Calculated properties

| formula | space group | case | method | remark | result |
|---|---|---|---|---|---|
| tetragonal Al3CuP2Se2 | P-4m2 | - | AM05 | doubtful: it includes the strain energy of another functional's geometry | ΔHf -0.55 eV per atom |
| orthorhombic Au2Cs3Br | Immm | at 1 gigapascals | HSE06 hybrid DFT | - | calculated smallest direct gap 3.181 eV |